DFT results

PBEsol predicts that GaAl4As2Sb3 (I-4m2, No. 119) (-1.5% biaxial strain parallel to (001)) has a CBM effective mass of 0.18 m_e.
optPBE-vdW gives C11H20N2Se3 (P1) (remark: doubtful) a harmonic average of the effective mass of holes over crystal directions of 5.300 m_e.